Simulation summary

Compound  Space group  Method  Result
C6H14N4O2  C2/c  r2SCAN+rVV10  electron density-of-states effective mass 8.2 m0; effective density of states in the conduction band at room temperature 5.9e+20 per cm³; CB1–CB2 separation 0.01 eV; effective mass (holes) 2.9 m0; density of states effective mass of holes 2.8 m0; valence band effective density of states N_v at room temperature 1.2e+20 per cm³
Sc2Pt3In2  C2/m, No. 12  r²SCAN  imaginary part of the dielectric constant due to interband transitions at 0.5 eV 64; imaginary part of the dielectric constant due to interband transitions at 0.75 eV 38; imaginary part of the dielectric constant due to interband transitions at 1 eV 34; imaginary part of the dielectric constant due to interband transitions at 1.25 eV 24; imaginary part of the dielectric constant due to interband transitions at 1.5 eV 15; imaginary part of the dielectric constant due to interband transitions at 2 eV 20
Ba4NiRhZn2  P-6m2, No. 187  r2SCAN+rVV10  main component V_zz of the EFG tensor at Ni 3.60 ×10²¹ V/m²; EFG asymmetry parameter η at the Ni site 0.00; absolute value of eQV_zz/h at the nickel nucleus 14.1 MHz; maximum nickel nuclear quadrupole resonance (NQR) frequency 7.05 MHz; main component V_zz of the EFG tensor at Rh 7.10 ×10²¹ V/m²; EFG asymmetry parameter η at the Rh site 0.00
Li2Pt(OH)6  P21/c, No. 14  r2SCAN shifted to the HSE06 gap  long-wavelength refractive index 1.78; ε_∞ 3.15; refractive index at a wavelength of 589 nm 1.81; long-wavelength Δn 0.040; birefringence Δn at 589 nm 0.045; constringence 37